| Compound | Symmetry | System | Method | Remark | Result |
|---|---|---|---|---|---|
| ScInAlN3 | P3m1 | - | PET-OMAD-S (machine-learned potential) | without LO-TO splitting | top zone-centre optical mode 665 cm⁻¹ |
| Ta2IrPtCu2Al2 | P-4m2, no. 115 | in the Zr2IrPtCu2Al2 lattice | TM | - | density of states within about 0.2 eV of the Fermi energy 0.415 states/eV per atom |
| SnCSi | Imm2 | +2.4% biaxial strain in the (001) plane, other dimensions held | DFT-LDA | - | density of states within about 0.2 eV of the Fermi energy 0.181 states/eV per atom; energy relative to the unstrained structure 15.12 meV per atom; direction-averaged in-plane stress σ_ip (positive for tension) 5.778 GPa |
| Y3AlN4 | R-3m, no. 166 | in the Sc3AlN4 lattice | HSE | - | computed bandgap energy 0.73 eV |
| Cu2InGaSe4 | I-4, no. 82 | uniaxially strained by +2% along [110] | GGA-PBEsol | - | min. optical phonon freq. at Γ (imag. as negative) 58.39 cm⁻¹ |
| ZrSi3C4 | R3m | - | mBEEF | - | hole eff. mass (directional harmonic avg.) 0.700 m₀ |
| B3PAsSb | Cm, no. 8 | uniaxially strained by +1.6% along [100] | HSE | - | computed bandgap energy 1.21 eV |
| BaScP | P4/nmm | - | GGA-PBEsol | - | volume per atom 30.4 Å3/atom |
| Ti4RhAu7 | C2/m, no. 12 | - | HISS | - | volume per atom 17.0 Å3/atom |
| Mg6Pd2Zn | P-3m1, no. 164 | - | PET-MAD-S 1.6 (machine-learned potential) | - | formation energy per atom -0.35 eV atom⁻¹ |
| Ga4Al4TeSe7 | P3m1 | +1% uniaxial strain along [11-20] | PET-MAD-S 1.6+D3(BJ) (machine-learned potential) | - | energy relative to the unstrained structure 0.658 meV per atom; uniaxial tensile stress (negative in compression) 0.836 GPa |
| LiRuF6 | P312, no. 149 | - | HSE | - | min. optical phonon freq. at Γ (imag. as negative) 119.7 cm⁻¹ |